Computed values

Q: What does rev-vdW-DF2 give for an ordered monolayer of the phosphonic acid C4H11O3P (R-PO(OH)2 → RPO3H* + H*, R = butyl, H* on a surface anion) on bare GaN(10-10) (3.04 molecules per nm², 1 per cell) (remark: not checked against measurements; protons moved, so the layer isn't quite the equation's product)?
A: The reaction energy per molecule (from the uncoated surface and the gas, negative if favourable) is -5.43 eV and the reaction energy per area (from the uncoated surface and the gas, negative if favourable) is -16.5 eV/nm².

Task: estimate the optB88-vdW on rev-vdW-DF2 geometries result for an ordered monolayer of the alcohol C12H26O (R-OH → RO* + ½ H2, R = dodecyl) on bare Ag(111) surface (packing density 3.97 molecules/nm², 2 per supercell) (remark: not checked against measurements).
Answer: reaction energy per molecule (from the uncoated surface and the gas, negative if favourable) -1.17 eV